{"formula": "GaCd2AsS2", "sg": "P3m1, trigonal", "xc": "r2SCAN+rVV10", "bulk modulus B0 [GPa]": 66}
{"formula": "(2 1 0)-oriented ordered Hg0.5Zn0.5Se surface", "sg": "Pna2_1, orthorhombic", "xc": "DFT (r2SCAN)", "IP [eV]": 5.8}